Calculated properties

When the recoil ejection of Al from the surface of fluorinated alpha-Al$_2$O$_3$ (0001) with 15.3 bridge-bonded F/nm² (kick along the outward normal to the Al atom, which has 6 Al-O bonds to the surface and lies 2.89 Å below the highest atom, 1.37 nm² cell at 0 K) is calculated with r2SCAN+rVV10 on r2SCAN geometries (remark: not checked against measurements), the energy required to fully detach neutral Al without re-optimisation of any atomic positions is 18.18 eV.
When the recoil ejection of HfF3 from the surface of initially bare amorphous HfO$_2$, then with 15.1 HF per nm² added (kick along the outward normal to the group HfF3 as a whole, which has 3 Hf-F bonds to the surface and whose Hf lies 1.54 Å below the highest atom, 1.19 nm² cell at 0 K) is calculated with HSE06 on r2SCAN geometries (remark: not checked against measurements; a learned potential made the glass), the energy to remove a neutral HfF$_3$ fragment to infinity without any relaxation is 11.22 eV.
When the recoil ejection of Si2Br5 from the surface of initially bare Si(100), with buckled dimers (p(2×2)), then modified (added Br: 13.5 per nm²) (kick along the outward normal to the group Si2Br5 as a whole, which has 1 Si-Si bond to the surface and whose Si lies 3.48 Å below the highest atom, 1.18 nm² cell at 0 K) is calculated with PBEsol on r2SCAN geometries (remark: the same calculation in r2SCAN missed its lab check on differences between elements' cohesive energies), the energy to remove a neutral Si$_2$Br$_5$ fragment to infinity without any relaxation is 2.35 eV.